Calculated properties

PBEsol run on Ca2Y6Th2Sc2C15 (P2/m) finished: volume = 15.5 Å³/atom
r²SCAN+U run on Ti2TcO6 (P4_2/mnm) finished: volume = 10.7 Å³/atom